DFT results

Q: What does r2SCAN give for CuP2TeO8 in P21/m (remark: has imaginary modes; without LO-TO splitting)?
A: The top zone-centre optical mode is 1218 1/cm.

Task: estimate the r²SCAN + spin-orbit coupling result for p-type conduction in LaBO3 in Pnma, orthorhombic.
Answer: thermoelectric power at 300 K and a carrier density of 1e+18 cm⁻³ 718 uV/K, thermoelectric power at 300 K and a carrier density of 1e+19 cm⁻³ 519 uV/K, thermoelectric power at 300 K and a carrier density of 1e+20 cm⁻³ 322 uV/K and thermoelectric power at 300 K and a carrier density of 1e+21 cm⁻³ 128 uV/K

Task: estimate the r²SCAN + spin-orbit coupling result for holes in PbPdF4 in I4/mcm (remark: The undoped crystal's own electrons and holes change the coefficient by 10 μV/K or more up to 10¹⁹ per cm³ at 900 K, and the second set's often at heavier doping and lower temperature too. Those values, of which some even have their sign reversed, hang on the gap, and on giving electrons and holes the same relaxation time. r2SCAN usually makes a gap too narrow. HSE06 gives these bands a gap of 2.87 eV; The holes are so heavy that they may hop rather than move in bands, which the calculation assumes).
Answer: thermoelectric power at 900 K and a carrier density of 1e+18 cm⁻³ -124 uV/K, thermoelectric power at 900 K and a carrier density of 1e+19 cm⁻³ 652 uV/K, thermoelectric power at 900 K and a carrier density of 1e+20 cm⁻³ 480 uV/K and thermoelectric power at 900 K and a carrier density of 1e+21 cm⁻³ 283 uV/K

Task: estimate the r2SCAN result for AgCoS2 in P63/mmc, hexagonal (T/K = 300).
Answer: cubic-to-harmonic force ratio in percent at classical thermal displacements 15, four-phonon scattering as a percentage of all scattering of heat-carrying phonons 18 and Wigner coherence term as a percentage of total κL 0.00

Q: What does r²SCAN+rVV10 give for 3R-MoS2 in R3m, rhombohedral?
A: The thermal pressure coefficient along the a axis at 300 K is 1.9 MPa/K, the compressive thermal stress along b per unit temperature rise in a fixed cell at 300 K is 1.9 MPa/K and the temperature derivative of thermal pressure in the c direction at 300 K is 0.60 MPa/K.

Task: estimate the HSE06 result for p-type conduction in SmCuPb in P63mc, hexagonal.
Answer: thermoelectric power at 300 K and a carrier density of 1e+18 cm⁻³ -13 uV/K, thermoelectric power at 300 K and a carrier density of 1e+19 cm⁻³ -13 uV/K, thermoelectric power at 300 K and a carrier density of 1e+20 cm⁻³ -12 uV/K and thermoelectric power at 300 K and a carrier density of 1e+21 cm⁻³ 1 uV/K

Q: What does r²SCAN + spin-orbit coupling give for conduction-band electrons in Zr6O11 in Pmm2, orthorhombic (remark: The undoped crystal's own electrons and holes change the coefficient by 10 μV/K or more up to 10¹⁸ per cm³ at 600 K and up to 10¹⁹ at 900 K, and the second set's often at heavier doping and lower temperature too. Those values hang on the gap, and on giving electrons and holes the same relaxation time. r2SCAN usually makes a gap too narrow. HSE06 gives these bands a gap of 1.15 eV)?
A: The thermoelectric power at 300 K and a carrier density of 1e+18 cm⁻³ is -596 uV/K, the thermoelectric power at 300 K and a carrier density of 1e+19 cm⁻³ is -398 uV/K, the thermoelectric power at 300 K and a carrier density of 1e+20 cm⁻³ is -204 uV/K and the thermoelectric power at 300 K and a carrier density of 1e+21 cm⁻³ is -43 uV/K.

Q: What does r2SCAN give for Ga3AlN4 in Cm, monoclinic?
A: The specific heat capacity at 300 K is 0.466 J g⁻¹ K⁻¹.